La2W3O12 in Ia-3d was studied in r2SCAN0, where its computed E_g equals 7.44 eV. Within r2SCAN, the (10-13) surface plane of GaNOZn in P3m1, no. 156 (remark: may be polar) is found to have a γ_surf of 1.98 J/m2. The (101) surface of tetragonal zircon BiVO4 in I41/amd was studied in r2SCAN+rVV10, where its γ_surf equals 0.62 J/m2. Within r2SCAN, barium antimonate in P-31m, no. 162 (temperature: 300) is found to have a phonon thermal conductivity along the c axis at room temperature from r2SCAN Boltzmann transport calculations of 3.94 W/(m·K). Within Boltzmann equation in PET-MAD, on a structure that the potential relaxed and DFT didn't, Ga2AlN3 in P3m1 (temperature: 300) is found to have a relative weight of the Wigner coherence term in κ_lat at room temperature (BTE with an ML interatomic potential) of 0.52 %, a Γ_4ph/Γ_total of heat-carrying modes (300 K, BTE, ML potential) of 2.8 %, a κ-weighted median phonon MFP (MLIP, BTE, 300 K) of 226.2 nm, a lattice thermal conductivity κ_a at room temperature (Boltzmann transport, ML potential) of 156.57 W/(m·K), a κ_L along b at room temperature (BTE, MLIP) of 156.57 W/(m·K) and a phonon thermal conductivity along the c axis at room temperature from the BTE with an ML potential of 108.80 W/(m·K). Within r2SCAN, MgOSc3 in Pm-3m, no. 221 is found to have a computed E_g of 0.00 eV. Within r2SCAN, B2LaRhRu2 in Cccm, no. 66 is found to have a mass density of 9.52 g cm⁻³, a ΔE vs. competing phases of 33 meV atom⁻¹, a cohesive energy of 6.29 eV per atom and a DOS at E_F of 0.51 per eV per atom. Within r2SCAN, B4TaTi2 in Imm2, no. 44 is found to have a formation energy of -1.00 eV per atom. The (111) surface of L12 Ni3Ge in Pm-3m was studied in r2SCAN, where its workfunction equals 4.91 eV. The (001) surface plane of Ag8Nb3O13Sr3Ti in P4/nmm, no. 129 was studied in r2SCAN+rVV10, where its γ_surf equals 0.70 J/m2. calcium hafnate in Pnma, no. 62 (temperature: 300, mass of: Ca, mass: 87.6) was studied in Boltzmann equation in PET-MAD, on a structure that the potential relaxed and DFT didn't, with Ca's mass set to 87.6, where its mean phonon thermal conductivity at room temperature from ML-potential Boltzmann transport with mass substitution on one element equals 4.98 W/(m·K), its phonon thermal conductivity κ_ph in the best heat-conducting direction at room temperature with the mass of one atomic species altered (Boltzmann transport, machine learning interatomic potential) equals 5.34 W/(m·K), its lattice thermal conductivity along the least conductive direction at room temperature (BTE, machine-learned potential, atomic mass of one element changed) equals 4.48 W/(m·K), its lattice thermal conductivity anisotropy ratio κ_max/κ_min at room temperature (BTE, machine-learned potential, one element's mass changed) equals 1.19, its mean lattice thermal conductivity κ_l at room temperature from Boltzmann transport using an ML potential, with all elements monoisotopic and one assigned a different mass equals 5.00 W/(m·K) and its average phonon linewidth-to-frequency ratio at room temperature from the Boltzmann transport equation using a machine-learned potential with the mass of one element altered equals 2.42 %. Within r2SCAN with the gap of HSE06, with independent particles, MgZrN2 in R-3m is found to have an extinction coefficient k of the film at 248 nm of 1.31 and a Re(ñ) of the film at 248 nm of 2.11. GaLaPr4 in P-3m1, no. 164 was studied in PBEsol, harmonic, where its lowest Γ-point optical phonon frequency (PBEsol, negative if imaginary) equals 25 cm-1, its PBEsol maximum zone-center phonon frequency without the nonanalytic term equals 172 cm-1, its lowest cell-doubling zone-boundary phonon frequency from PBEsol (imaginary frequencies given as negative) equals -54 cm-1, its largest imaginary phonon frequency from PBEsol (shown as negative, 0 if none) equals -54 cm-1 and its ω_max (PBEsol phonons) equals 176 cm-1. As4O9Pb3 in R3, no. 146 was studied in HSE06, where its net magnetization equals 0.00 μ_B/atom. Within HSE06, F4H7Mg6NO10 in P21, no. 4 is found to have a computed E_g^dir of 3.45 eV. Within r2SCAN, β-zinc molybdate is found to have a mass density of 5.72 g cm⁻³, a ΔE vs. competing phases of -26 meV atom⁻¹ and a cohesive energy of 5.06 eV per atom. Experiment gives ZnMoO4 (P-1) a density of 4.34 g/cm³. BaCdS4Si in Ama2, no. 40 was studied in r2SCAN+rVV10 (remark: without LO-TO splitting), where its highest phonon wavenumber at q = 0 (without LO–TO splitting) equals 540 cm-1. Sc3InO6 in Pcca was studied in HSE06, where its computed E_g equals 5.00 eV. Within r2SCAN, O6PtRe2 in P-31m, no. 162 is found to have a formation energy of -1.31 eV per atom. N6P3Y in Fdd2, no. 43 was studied in HSE06, where its net magnetization equals 0.00 μ_B/atom. The (0001) surface plane of BCl3Mo8S16 in R32, no. 155 was studied in r2SCAN+rVV10, where its γ_surf equals 0.12 J/m2. BiS3Sc in P21/m, no. 11 was studied in r2SCAN, where its net magnetization equals 0.00 μ_B/atom. Within r2SCAN, GaO4Pd2V in R-3m, no. 166 is found to have a mass density of 7.30 g cm⁻³, a ΔE vs. competing phases of 127 meV atom⁻¹, a cohesive energy of 5.01 eV per atom and a DOS at E_F of 0.16 per eV per atom. Within r2SCAN+rVV10, the (01-13) surface plane of AsSbSeTe2 in P3m1, no. 156 is found to have a γ_surf of 0.33 J/m2. Hf2OZr in Cc, no. 9 was studied in the bands' velocities (r2SCAN, with PBEsol's spin-orbit correction), where its r2SCAN plasma energy including any spin-orbit correction equals 2.03 eV. CuLaO2 in P63/mmc, no. 194 was studied in r2SCAN, quasi-harmonic to first order, where its r2SCAN-calculated average linear thermal expansivity at room temperature equals 3.5 10⁻⁶/K, its average linear thermal expansion coefficient from 300 to 1000 K calculated with r2SCAN equals 4.4 10⁻⁶/K, its r2SCAN-calculated mean Grüneisen constant at room temperature equals 0.57 and its α_V B_T (300 K, r²SCAN) equals 1.09 MPa/K. CHf3In in Pm-3m, no. 221 was studied in r2SCAN+rVV10, where its net magnetization equals 0.00 μ_B/atom. Within r2SCAN, Li2Ca6Sc4O11 in Pmmm is found to have a width of the hyperbolic energy window of 0.00 eV, a C*_ab of 7, a L* colour parameter of 45, an a* (redness/greenness) of 0.00, a b* of 7 and a smallest principal value of ħω_p of 0.62 eV. Cu2La2O5 in Pbam, no. 55 was studied in derived from displacements and Berry phases for the dielectric response (r2SCAN+U), where its frequency of the softest polar mode equals 94 cm-1. Within r2SCAN, chalcopyrite BeP2Sn is found to have a net magnetization of 0.00 μ_B/atom. The (011) surface plane of Pb3Ti5 in Cmcm, no. 63 was studied in r2SCAN, where its γ_surf equals 1.12 J/m2. Cs6MnO4 in P63mc was studied in r2SCAN+U, where its computed E_g^dir equals 1.17 eV and its computed band gap with SOC equals 1.12 eV.